| Compound | System | Functional | Result |
|---|---|---|---|
| rock salt GaN with Y on 16.7% of the cation sites | stress-free, one quasi-random Ga40Y8N48 cell | r²SCAN+rVV10 | volume per cation 21.64 Å^3 |
| polar orthorhombic (Pca21) HfO2 with In on 6.25% of the cation sites and compensating vacancies on 1.56% of the O sites | (001) film at -2% biaxial strain, one quasi-random Hf30In2O63 cell | r²SCAN+rVV10 | volume per cation 32.41 Å^3; average anion off-centering along the polar direction, relative to the fluorite sites 0.279 Å; mean of the two in-plane normal stresses (positive in tension) -10.2 GPa |